Simulation summary

| Compound | Symmetry | System | Method | Remark | Result |
|---|---|---|---|---|---|
| α-Al2O3 | R-3c | pair made of an O vacancy and substitutional N on the O site (V_O–N_O), net spin 1 μB at charge 0 and 0 μB at charge -1 | DD-r²SCAN | such barriers missed their lab check, and real ones can be far lower | ΔE_b for electron capture, q = 0 (classical, from potential energy curves along the configuration coordinate) 1.35 eV; Marcus activation energy for electron capture by the defect in charge state 0 0.98 eV |
| zinc-blende ZnSe | F-43m | Pb on Zn's site, net spin 1 μB at charge +1 and 0 μB at charge 0 | DD-r²SCAN | such barriers missed their lab check, and real ones can be far lower | ΔE_b for electron capture, q = +1 (classical, from potential energy curves along the configuration coordinate) 1.29 eV; Marcus activation energy for electron capture by the defect in charge state +1 1.62 eV; classical hole capture barrier at charge 0 from the configuration coordinate diagram 0.60 eV; Marcus barrier for hole capture in charge state 0 0.41 eV |
| 4H-SiC | - | pair made of a native C interstitial and substitutional Mg on the Si site (C_i–Mg_Si), on the quasi-cubic site of Si, net spin 1 μB at charge +1 and 0 μB at charge 0, in a metastable form at charge 0 | DFT-HSE06 | it has rearranged away from the named sites; such barriers missed their lab check, and real ones can be far lower | ΔE_b for electron capture, q = +1 (classical, from potential energy curves along the configuration coordinate) 1.74 eV; Marcus activation energy for electron capture by the defect in charge state +1 0.59 eV; Marcus barrier for hole capture in charge state 0 0.08 eV |
| wurtzite GaN | P63mc | Ca on Ga's site next to a vacancy of Ga, net spin 1 μB at charge -1 and 2 μB at charge -2, in a metastable form at charge -2 | DFT-HSE06 | one charge is never the lowest (negative U); the pair isn't bound at some charges; such barriers missed their lab check, and real ones can be far lower | ΔE_b for electron capture, q = -1 (classical, from potential energy curves along the configuration coordinate) 0.20 eV |
| zinc-blende AlAs | F-43m | Al on As's site, net spin 0 μB at charge +4 and 1 μB at charge +3 | HISS | one charge is never the lowest (negative U); from an extrapolated curve; such barriers missed their lab check, and real ones can be far lower | ΔE_b for electron capture, q = +4 (classical, from potential energy curves along the configuration coordinate) 1.38 eV |
| CuAu-I ordered InGaAs2 | P-4m2 | substitutional Re on the Ga site (Re_Ga), net spin 1 μB at charge +1 and 0 μB at charge 0 | HISS | such barriers missed their lab check, and real ones can be far lower | ΔE_b for electron capture, q = +1 (classical, from potential energy curves along the configuration coordinate) 0.38 eV; Marcus activation energy for electron capture by the defect in charge state +1 0.41 eV; classical hole capture barrier at charge 0 from the configuration coordinate diagram 0.57 eV; Marcus barrier for hole capture in charge state 0 0.51 eV |
| Si2N2O | Cmc21 | Cr on Si's site, net spin 2 μB at charge 0 and 3 μB at charge -1 | HISS | from an extrapolated curve; such barriers missed their lab check, and real ones can be far lower | ΔE_b for electron capture, q = 0 (classical, from potential energy curves along the configuration coordinate) 1.59 eV |
| m-ZrO2 | - | substitutional Cu on the Zr site (Cu_Zr), net spin 2 μB at charge +1 and 1 μB at charge 0 | DFT-HSE06 | the same atoms are lower as another defect; the host also self-traps holes; from an extrapolated curve; such barriers missed their lab check, and real ones can be far lower | classical hole capture barrier at charge 0 from the configuration coordinate diagram 0.06 eV; Marcus barrier for hole capture in charge state 0 0.06 eV |
| monoclinic HfO2 | P21/c | vacancy of O next to a vacancy of O, on the O site with 4 Hf neighbours at a mean 2.20 Å and the O site with 3 Hf neighbours at a mean 2.08 Å, net spin 0 μB at charge +2 and 1 μB at charge +1, in a metastable form at charge +2 | DD-r²SCAN | the pair isn't bound at some charges; such barriers missed their lab check, and real ones can be far lower | ΔE_b for electron capture, q = +2 (classical, from potential energy curves along the configuration coordinate) 0.93 eV; Marcus activation energy for electron capture by the defect in charge state +2 0.83 eV |
| β-Si3N4 | P63/m | interstitial Ta, net spin 1 μB at charge 0 and 0 μB at charge -1, in a metastable form at charge -1 | DFT-r2SCAN | one charge is never the lowest (negative U); such barriers missed their lab check, and real ones can be far lower | ΔE_b for electron capture, q = 0 (classical, from potential energy curves along the configuration coordinate) 0.00 eV; Marcus activation energy for electron capture by the defect in charge state 0 0.00 eV |
| ZnO | - | substitutional As on the O site (As_O), net spin 0 μB at charge +5 and 1 μB at charge +4, in a metastable form at charge +5 | DD-r²SCAN | it has rearranged away from the named sites; one charge is never the lowest (negative U); the same atoms are lower as another defect; an unsure charge correction; one vibration describes it poorly; from an extrapolated curve; such barriers missed their lab check, and real ones can be far lower | ΔE_b for electron capture, q = +5 (classical, from potential energy curves along the configuration coordinate) 0.00 eV; Marcus activation energy for electron capture by the defect in charge state +5 0.01 eV; Marcus barrier for hole capture in charge state +4 0.06 eV |
| HfZrO4 | Pc | substitutional Sr on the Hf site (Sr_Hf), net spin 0 μB at charge 0 and 1 μB at charge -1 | DFT-r2SCAN | one charge is never the lowest (negative U); the host also self-traps holes; such barriers missed their lab check, and real ones can be far lower | classical hole capture barrier at charge -1 from the configuration coordinate diagram 0.45 eV |
| beta-Ga2O3 | C2/m | Ca on Ga's site next to a vacancy of O, on the Ga site with 6 O neighbours at a mean 2.00 Å and the O site with 3 Ga neighbours at a mean 1.87 Å, net spin 1 μB at charge 0 and 0 μB at charge -1, in a metastable form at charge 0 | DFT-r2SCAN | one charge is never the lowest (negative U); such barriers missed their lab check, and real ones can be far lower | ΔE_b for electron capture, q = 0 (classical, from potential energy curves along the configuration coordinate) 0.01 eV; Marcus activation energy for electron capture by the defect in charge state 0 0.03 eV |
| GaAs | - | substitutional Cl on the As site (Cl_As), net spin 0 μB at charge +2 and 1 μB at charge +1 | DD-r²SCAN | one charge is never the lowest (negative U); from an extrapolated curve; such barriers missed their lab check, and real ones can be far lower | ΔE_b for electron capture, q = +2 (classical, from potential energy curves along the configuration coordinate) 0.01 eV; classical hole capture barrier at charge +1 from the configuration coordinate diagram 0.25 eV |
| anatase TiO2 | I4_1/amd | substitutional Co on the Ti site (Co_Ti), net spin 4 μB at charge -1 and 3 μB at charge -2 | HISS | the host also self-traps holes; such barriers missed their lab check, and real ones can be far lower | classical hole capture barrier at charge -2 from the configuration coordinate diagram 0.77 eV; Marcus barrier for hole capture in charge state -2 0.69 eV |
| InGaZnO4 | P2/m | pair made of substitutional Sn on the Ga site and substitutional Li on the Zn site (Sn_Ga–Li_Zn), with its cations ordered, net spin 1 μB at charge +1 and 0 μB at charge 0 | HISS | such barriers missed their lab check, and real ones can be far lower | ΔE_b for electron capture, q = +1 (classical, from potential energy curves along the configuration coordinate) 0.62 eV |
| cubic Y2O3 | - | substitutional vanadium on the Y site, on the Y site with 6 O neighbours at a mean 2.28 Å, net spin 2 μB at charge 0 and 3 μB at charge -1 | DD-r²SCAN | the host also self-traps holes; such barriers missed their lab check, and real ones can be far lower | classical hole capture barrier at charge -1 from the configuration coordinate diagram 2.05 eV; Marcus barrier for hole capture in charge state -1 1.98 eV |
| MgO | Fm-3m | Hg on Mg's site, net spin 1 μB at charge +1 and 0 μB at charge 0 | DFT-r2SCAN | from an extrapolated curve; such barriers missed their lab check, and real ones can be far lower | classical hole capture barrier at charge 0 from the configuration coordinate diagram 0.04 eV; Marcus barrier for hole capture in charge state 0 0.05 eV |
| rutile GeO2 | P42/mnm | Ag on Ge's site, net spin 0 μB at charge +1 and 1 μB at charge 0, in a metastable form at charge +1 | HISS | from an extrapolated curve; such barriers missed their lab check, and real ones can be far lower | ΔE_b for electron capture, q = +1 (classical, from potential energy curves along the configuration coordinate) 1.82 eV |
| diamond cubic Si | Fd-3m | Ga on Si's site next to In on Si's site, net spin 0 μB at charge 0 and 1 μB at charge -1 | HISS | from an extrapolated curve; such barriers missed their lab check, and real ones can be far lower | ΔE_b for electron capture, q = 0 (classical, from potential energy curves along the configuration coordinate) 0.08 eV |
| h-BN | P63/mmc | interstitial H, net spin 1 μB at charge 0 and 0 μB at charge -1 | DFT-r2SCAN | one charge is never the lowest (negative U); such barriers missed their lab check, and real ones can be far lower | ΔE_b for electron capture, q = 0 (classical, from potential energy curves along the configuration coordinate) 0.66 eV; Marcus activation energy for electron capture by the defect in charge state 0 1.06 eV; classical hole capture barrier at charge -1 from the configuration coordinate diagram 1.38 eV; Marcus barrier for hole capture in charge state -1 0.40 eV |
| cubic In2O3 | - | substitutional As on the O site (As_O), net spin 1 μB at charge +2 and 0 μB at charge +1 | DFT-HSE06 | it has rearranged away from the named sites; one charge is never the lowest (negative U); such barriers missed their lab check, and real ones can be far lower | ΔE_b for electron capture, q = +2 (classical, from potential energy curves along the configuration coordinate) 0.03 eV; Marcus activation energy for electron capture by the defect in charge state +2 0.03 eV |
| zircon-type HfSiO4 | - | substitutional Cu on the Hf site (Cu_Hf), net spin 3 μB at charge 0 and 2 μB at charge -1 | DD-r²SCAN | the same atoms are lower as another defect; the spin is unsure; the carrier moves to other atoms on the way, and a lower barrier may exist; such barriers missed their lab check, and real ones can be far lower | classical hole capture barrier at charge -1 from the configuration coordinate diagram 0.19 eV; Marcus barrier for hole capture in charge state -1 0.03 eV |
| tetragonal SrTiO3 | I4/mcm | Pt on Ti's site, net spin 1 μB at charge +1 and 0 μB at charge 0 | DD-r²SCAN | the carrier changes its orbital on the way; depends on the cell's size; may include a distortion of the host itself; such barriers missed their lab check, and real ones can be far lower | ΔE_b for electron capture, q = +1 (classical, from potential energy curves along the configuration coordinate) 1.41 eV; Marcus activation energy for electron capture by the defect in charge state +1 1.46 eV; Marcus barrier for hole capture in charge state 0 0.00 eV |